DFT results

- InGaZnO4 (amorphous, quench rate = 270 K/ps), O atom (bonded to 2 In and 1 Ga at 1.84 to 2.20 Å), non-defective cell, melt-quench realization 2: r²SCAN (remark: such values missed their lab check; a learned potential made the glass) ¹⁷O NMR quadrupolar coupling parameter C_Q 5.33 MHz, quadrupole asymmetry parameter η 0.41
- gas-phase reaction MoOCl4 + B(OH)(OSiH3)2 → Mo(OB(OSiH3)2)(OH)Cl4, second reactant: a molecular model of boron's hydroxyl; surface modeled: silica: transition-state theory with Eckart tunneling on PW6B95-D3(BJ)//ωB97X-D3(BJ) (ωB97X-V for some structures) (remark: not checked against measurements) log₁₀ of the second-order rate constant (cm³ molecule⁻¹ s⁻¹) in the infinite-pressure limit at 100 °C -31.2, log₁₀ of the second-order rate constant (cm³ molecule⁻¹ s⁻¹) in the infinite-pressure limit at 200 °C -28.1, log₁₀ of the second-order rate constant (cm³ molecule⁻¹ s⁻¹) in the infinite-pressure limit at 300 °C -26.0, log₁₀ of the second-order rate constant (cm³ molecule⁻¹ s⁻¹) in the infinite-pressure limit at 400 °C -24.5
- gas-phase reaction GeH3Cl → GeH3 + Cl: PBE0-D3(BJ) BDE_298 398.0 kJ/mol, reaction entropy at 298 K and 1 bar 131 J/(mol K)
- one tin atom on free-standing graphene with a six-atom hole (one ring) whose 6 rim atoms are replaced by oxygen: HSE06+rVV10 on r2SCAN+rVV10 geometries (remark: the same calculation in r2SCAN+rVV10 missed its lab check) E_ads at the most favorable site, referenced to the isolated atom, positive for binding 0.54 eV, relative energy of the deepest site (zero: adatom on pristine sheet) -0.09 eV
- gas-phase silylation reaction TiF4 + Si2Cl6 → Ti(SiCl3)F3 + SiCl3F: ωB97X-D3(BJ) entropy of reaction at 298 K and 1 bar 25.7 J/(mol K), zero-point energy difference (products minus reactants) 0.1 kJ/mol
- non-crystalline In–Ga–Zn oxide with [In]:[Ga]:[Zn] = 1:4:1, In atom (neighbours O at 2.03, 2.16 and 2.25 Å; nearest metal Ga at 2.83 Å; 2.94 Å from the defect) with the most spin in its sphere at an O vacancy holding one H (charge 0; as H on metal; the missing O was bonded to 3 Ga; nearest metals Ga at 1.8 Å, Ga at 2.0 Å, Ga at 2.3 Å, In at 2.9 Å and Zn at 3.1 Å): LAK on r2SCAN geometries (remark: not checked against measurements; a learned potential made the glass; the structure isn't a minimum in HSE06; the isotropic part lacks core polarization; this form is never the stable one in HSE06) isotropic part of the ¹¹⁵In hyperfine tensor 5092 MHz, weakest principal hyperfine coupling to the indium-115 nucleus 5003 MHz, principal value of A(¹¹⁵In) with the second-largest magnitude 5006 MHz, ¹¹⁵In A-tensor principal value (largest by absolute value) 5269 MHz
- fluorinated wurtzite ZnO(10-10), with 11.9 F per nm², reaction ZnBr* + F* + HBr(g) → ZnBr2* + HF(g) at a top Zn atom (originally bonded to 4 F and 1 O), 1.34 nm² cell: r2SCAN+rVV10 (remark: not checked against measurements; a state may be metastable; the surface is metastable, as it has a lower form) reaction energy of ligand uptake -0.53 eV
- silicon (Si), Y at an interstitial site, charge +2, spin 1/2, about C3v symmetry, nucleus: Si with 4 Si at 2.34 to 2.36 Å, 4.58 Å from the atom with the most spin, mean of 3 alike: r2SCAN on HSE06 geometries (remark: rough, as it's sensitive to the k-mesh; the isotropic part lacks core polarization) ²⁹Si Fermi contact term -11.2 MHz, ²⁹Si anisotropic hyperfine parameter b (with A∥ = a + 2b) -0.31 MHz
- S replacing Si at the (103)[010] STGB in C11b MoSi2, solute at its minimum-energy site, area per solute 0.99 nm²: r²SCAN closest S-Mo separation at the solute atom 2.59 angstrom, closest S-Si separation at the solute atom 2.68 angstrom, q_Bader of the S solute -0.92 e, volume of the Voronoi polyhedron around the S solute 14.0 Å3
- hydroxylated monoclinic ZrO2(-111), with 4.5 bridging OH per nm², etch step HCl(g) → Cl (on 1 Zr) + H (on 1 O) (HCl splitting its H-Cl bond, starting over Zr and O), A_cell = 1.33 nm²: r2SCAN+rVV10 (remark: not checked against measurements; no saddle was found) activation energy E_a referenced to the path's starting point 0.00 eV
- two-atom system of uncharged Cd and Ba in free space, lowest electronic state found, relative to the separated-atom limit: scalar-relativistic CCSD(T) (remark: not checked against measurements) pair interaction energy at an interatomic distance of 1.1 Å 192.5 eV, pair interaction energy at an interatomic distance of 1.2 Å 126.7 eV, pair interaction energy at an interatomic distance of 1.3 Å 85.50 eV, pair interaction energy at an interatomic distance of 1.4 Å 58.89 eV, pair interaction energy at an interatomic distance of 1.5 Å 41.26 eV, pair interaction energy at an interatomic distance of 1.6 Å 29.32 eV
- the reaction Al(acac)(CH3)* → Al(acac)* + CH3* on Mo(110), acac: acetylacetonate: optB88-vdW//rev-vdW-DF2 (remark: this method puts whole depositions too far uphill) reaction energy E_rxn, non-interacting separate adsorbates 0.15 eV